Computed values

interstitial B at the (131) TB in C54-type TiSi₂, A = 0.73 nm² per solute, unit cell set with c > b > a by RPBE (remark: not checked against measurements) -> lowest segregation energy relative to an interstitial site in bulk TiSi₂ (negative = favored) -0.31 eV